Simulation summary

- one oxygen atom incorporated on the titanium sublattice of TiSi at 0.4 Å below the Si/Ti-terminated (210) face, axes b < c < a, O relaxes off the site: rev-vdW-DF2 (remark: metastable, as the impurity lies over 1 eV lower away from the site) height of O above the clean surface's top atoms 0.42 Å, displacement of O from the lattice site 2.12 Å, distance from O to the nearest Si 1.72 Å, distance from O to the nearest Ti 1.84 Å, Bader charge of O -1.31 e, largest displacement of a host atom 0.27 Å
- Sc interstitial in a-Al2O3, most stable site in each amorphous cell, cell-averaged: r²SCAN+rVV10 on r²SCAN geometries (remark: not checked against measurements; a learned potential made the glass; charge or spin leaves the guest in some cells) transition level above valence band (+1/0) 4.29 eV
- InGaZnO4 with an amorphous structure, Zn atom (bonded to 4 O; 2.54 Å from the defect) at an O vacancy holding two H (charge 0; as two H on metals; the missing O was bonded to 1 Ga and 3 Zn; nearest metals Zn at 1.7 Å, Zn at 1.9 Å, Zn at 2.5 Å, Ga at 3.1 Å and In at 3.4 Å): r2SCAN (remark: not checked against measurements; a learned potential made the glass; with the core hole its sign may differ) initial-state Zn 1s binding-energy shift (relative to its element's mean in the defect-free film) 0.50 eV, initial-state Zn 1s binding-energy shift (relative to the same atom without the defect) 0.30 eV
- the gas-phase reaction NbCl4I → NbCl4 + I: r²SCAN-D4//PBE0-D3(BJ) (remark: not checked against measurements) bond dissociation enthalpy at 298 K 159.6 kJ/mol
- Ta(C2H5)Br4···Zn(C2H5)Br product complex formed by gas-phase ligand exchange between TaBr5 and Zn(C2H5)2, multiplicity: singlet: ωB97X-D3(BJ) entropy at 298 K and 1 bar relative to the separated reactants -171.4 J/(mol K), Br-Zn distance (shorter additional bond between the two reactants) 2.54 Å, Br-Zn Mayer bond order (shorter additional bond between the two reactants) 0.41, Br-Zn distance (longer additional bond between the two reactants) 2.57 Å, Br-Zn Mayer bond order (longer additional bond between the two reactants) 0.36, total Hirshfeld charge on the first reactant's atoms -0.05 e
- bare Cu(111), surface Cu atom (bonded to 9 Cu, and to Zn of the adsorbate; level with the adsorbate-free surface's top heavy atom; one of 3 alike) beside reacted ZnEt2 (split into C2H5Zn (on Cu) and C2H5 (on Cu)), coverage 0.67 per nm²: RPBE ΔSCF on r²SCAN+rVV10 geometries (remark: its lab check passed, but had no case like this; other products may be lower) core-level Cu 2p3/2 binding energy (from the Fermi level, calibrated to one measured line) 932.76 eV, core-level Cu 2p3/2 binding-energy shift (relative to the substrate's own line) -0.06 eV
- diffusion of the O vacancy along the Σ5 (210)[001] symmetric tilt grain boundary in rock-salt MgO, charge 0: r2SCAN (remark: not checked against measurements; not relaxed in its magnetic state) segregation energy from the same defect in bulk MgO (negative if bound) -0.63 eV
- slab model of the orthorhombic Pca21 HfO2 (010) surface (free-standing, 6 cation layers), polar c axis, +1.5% in-plane biaxial strain, unpassivated: r²SCAN+rVV10 (remark: not checked against measurements; it may have no barrier to the lower form; only metastable) mean bond length in cation layer 1 (counted from the surface, mean of both faces) 2.075 Å, mean bond length in cation layer 2 (counted from the surface, mean of both faces) 2.139 Å, mean bond length in cation layer 3 (counted from the surface, mean of both faces) 2.146 Å
- Zr + Pd system (two neutral atoms in free space), lowest state found, V(r)/(Z_1Z_2e²/4πε_0r): scalar-relativistic r²SCAN (remark: not checked against measurements; r2SCAN's free Zr atom has a configuration that isn't the lowest in CCSD(T)) screening function (1 Å apart) 0.00715, screening function (1.1 Å apart) 0.00480, screening function (1.2 Å apart) 0.00322, screening function (1.3 Å apart) 0.00212, screening function (1.4 Å apart) 0.00135, screening function (1.5 Å apart) 0.000808
- HCOOH adsorbed on Cl-precovered Rh(111) with 6.0 Cl atoms per nm², periodic surface cell of 1.01 square nanometres: rev-vdW-DF2 (remark: this method missed its lab check on clean surfaces; an adsorbed state may be short-lived) change in adsorption energy from the clean surface (positive if weaker) 0.04 eV
- gas-phase dissociative electron attachment e⁻ + MgCl(OtBu) → MgCl⁻ + OtBu: PBE0-D3(BJ)//ωB97X-D3(BJ) (remark: not checked against measurements) thermochemical threshold energy at 0 K 2.35 eV
- gas-phase reaction Sn(NMe2)4 + H2O → Sn(NMe2)3(OH) + HNMe2: r²SCAN-D4//PBE0-D3(BJ) (remark: not checked against measurements) reaction enthalpy at 298 K -29.4 kJ/mol
- the reaction Al(CH3)2F* → Al(CH3)2* + F* on Mo(111): r²SCAN+rVV10//rev-vdW-DF2 (remark: the same calculation in rev-vdW-DF2 missed its lab check) activation barrier from the adsorbed reactant 0.86 eV, energy of the transition state relative to the gas-phase reactant -2.72 eV
- ferroelectric LiTaO3 [R3c], H on the O site, atoms exchanged with reservoirs of the pure elements: rev-vdW-DF2 with HSE06 band edges (remark: not checked against measurements) formation energy with Fermi level in mid gap 3.50 eV, most stable charge with Fermi level in mid gap 1 e
- In-doped wurtzite GaN with In on 33.3% of cation sites, (0001) film, εxx = εyy = +3%, single SQS cell (Ga32In16N48), lowest unconstrained switching pathway found, 48 f.u. switched: HSE06 on r²SCAN+rVV10 geometries calculated band gap (at the transition state) 1.76 eV
- reaction IrCp(CO)2(g) + 5/2 N2H4(g) → Ir(s) + 5 HCN(g) + 2 CO(g) + 5 H2(g): rev-vdW-DF2 (remark: this method missed its lab check, putting depositions too far uphill) electronic reaction energy 6.48 eV, reaction free energy with each gas at 1 bar (200 °C) -0.77 eV, reaction free energy with each gas at 1 bar (300 °C) -1.97 eV, reaction free energy with each gas at 1 bar (400 °C) -3.17 eV
- an isolated pair of neutral Co and Xe atoms, lowest electronic state found, relative to the separate atoms: scalar-relativistic ωB97M-V (remark: not checked against measurements) interaction energy (1.3 Å apart) 43.83 eV, interaction energy (1.4 Å apart) 28.72 eV, interaction energy (1.5 Å apart) 18.91 eV, interaction energy (1.6 Å apart) 12.48 eV, interaction energy (1.8 Å apart) 5.549 eV, interaction energy (2 Å apart) 2.690 eV
- amorphous In2O3, O atom (bonded to 4 In; 2.98 Å from the defect) (the lower in coupling of 2 such) at an O vacancy holding one H (charge +1; as H on metal; the missing O was bonded to 3 In; nearest metals In at 2.3 Å, In at 2.7 Å, In at 2.8 Å, In at 2.8 Å and In at 3.6 Å): LAK on r²SCAN geometries (remark: such values missed their lab check; a learned potential made the glass) quadrupole coupling C_Q of ¹⁷O 2.22 MHz
- amorphous TiO2 with 4.1 OH per nm², reaction O-H* + MoO2Cl2 → O-MoO2Cl* + HCl at a full inhibitor layer of butylphosphonic acid (bound by BuPO3H2 + OH* → PC4H10O3* + H2O; 3.4 per nm²), less one molecule per cell,, 1.46 nm² cell: HSE06-D3(BJ)//r²SCAN+rVV10 (remark: not checked against measurements; a lower path may exist; an unconfirmed saddle; one patch of a glass that a learned potential made; the reference layer relaxed to a lower form) transition-state energy (relative to the separated reactants) 0.37 eV, activation barrier (from the adsorbed state) 1.31 eV, shift of the transition-state energy by the inhibitor (inhibited less uninhibited surface, each at its best site) 1.44 eV
- amorphous SiO2 surface with an OH density of 4.1 nm⁻², reaction O-[C4H12NSi]* + HfCpCl3 → O-Hf(C5H5)Cl2* + [C4H12NSi]Cl (HfCpCl3 = trichloro(cyclopentadienyl)hafnium) at a full inhibitor layer of bis(dimethylamino)dimethylsilane (bound by SiMe2(NMe2)2 + H* → SiC4H12N* + C2H7N; 2.1 per nm²), less one molecule per cell,, 1.45 nm² periodic slab, gas held at 10 Pa: transition-state theory on rev-vdW-DF2//r²SCAN+rVV10 (remark: not checked against measurements; one patch of a glass that a learned potential made; the reference layer relaxed to a lower form; the slab has a lower form; with estimated vibrations) log10 of the rate constant of the reaction from the adsorbed state in s⁻¹ (250 °C) -4.4
- gaseous Mn(EtCp), name: (ethylcyclopentadienyl)manganese: B2GP-PLYP-D3(BJ)//ωB97X-D3(BJ) (remark: this method's mean absolute error is over its lab check's limit) adiabatic ionization energy 6.58 eV
- amorphous InGaZnO_x (In/Ga/Zn molar ratio 4/1/1), O atom (bonded to 3 In and 1 Zn; 3.00 Å from the defect) at an O vacancy (charge +2; the missing O was bonded to 3 In and 1 Ga; nearest metals Ga at 2.1 Å, In at 2.5 Å, In at 2.5 Å, In at 2.6 Å and Zn at 2.8 Å): LAK on r²SCAN geometries (remark: such values missed their lab check; a learned potential made the glass) quadrupole coupling C_Q of ¹⁷O 2.67 MHz
- NH* + O* → OH* + N* step on the Al/Sc-terminated (111) facet of Al3Sc: r²SCAN+rVV10//rev-vdW-DF2 (remark: not checked against measurements) reaction energy (each species adsorbed separately) 1.64 eV
- O3 on clean monoclinic ZrO2(-111), molecularly adsorbed at 0.75 per nm²: rev-vdW-DF2//r²SCAN+rVV10 adsorption energy (negative if bound) -0.87 eV
- the gas-phase ion-pair formation e⁻ + RuCp → Ru⁺ + Cp⁻ + e⁻: ωB97M-V//ωB97X-D3(BJ) (remark: not checked against measurements; unsure, as CCSD(T) disagrees; an atom's spin-orbit lowering may be too small) thermochemical threshold energy at 0 K 8.42 eV
- one Ga atom filling a single Ta vacancy 0.8 Å beneath the Si-terminated (10-12) facet of TaSi2, off-site relaxation of Ga: rev-vdW-DF2 (remark: this method missed its lab check on pure metals) substitution energy (Ga taken from gaseous GaH3 minus 3/2 H2, Ta returned to solid Ta) 0.19 eV, segregation energy (from the like site 4.2 Å deep, negative if this site is favored) -2.20 eV
- reactant complex of the gas-phase oxidative addition Ru(Me-amd)2(CO) + NH3 → RuH(Me-amd)2(NH2)(CO), singlet; Me-amd: N,N'-dimethylacetamidinate: PW6B95-D3(BJ)//ωB97X-D3(BJ) (remark: not checked against measurements) enthalpy at 298 K relative to the separated reactants -94.4 kJ/mol
- Pt(111) (clean surface), C atom (in C9H9O3Ru; bonded to 2 H, C and Ru; C-C 1.43 Å, C-Ru 2.18 Å) of the adsorbed product of the step Ru(dmbd)(CO)3 → C9H9O3Ru* + H* (Ru(dmbd)(CO)3 dissociates at a C-H bond of one of the diene's methyls; dmbd = 2,3-dimethylbutadiene), surface coverage 0.94 nm⁻²: r²SCAN+rVV10 (remark: the program warned about the relaxation's electronic state; the product may have lower forms) shortest bond length C-H 1.08 Å, longest bond length C-H 1.09 Å, height above the adsorbate-free surface's top heavy atom 4.3 Å
- Sn on W's site in free-standing monolayer 2H-WS2: dielectric-dependent range-separated hybrid r²SCAN highest stable charge 1 e, lowest stable charge -2 e
- the gas-phase dissociative electron attachment e⁻ + MoH6 → MoH5 + H⁻: PBE0-D3(BJ)//ωB97X-D3(BJ) (remark: not checked against measurements) thermochemical threshold energy at 0 K 1.90 eV
- beta-Si3N4, Sb on the Si site, direction-averaged, q = +1, n_def = 1e20 cm⁻³, carrier-phonon scattering not included: HSE06 (partly with r²SCAN force constants) + T-matrix and Boltzmann transport (remark: the same calculation in r2SCAN missed its lab check on dopants that give free carriers; the defect's scattering is probably a little low; may not be converged in the phonon mesh; this method makes the pure crystal's conductivity far too high) lattice thermal conductivity at 300 K (with only the defect's force-constant change) 136 W/(m K)
- interstitial H near SiO2 on Si-strained Si0.75Ge0.25(001), 8.3 Å deep in Si0.75Ge0.25 (interface 1), coordination 1 Ge + 1 Si in charge state +1, 1 Si in charge state -1: TASK (remark: one site in one model; a metastable level in HSE06; the same calculation in HSE06 missed its lab check) transition level above valence band of Si0.75Ge0.25 (+1/0) 0.47 eV, transition level above valence band of Si0.75Ge0.25 (0/-1) 0.17 eV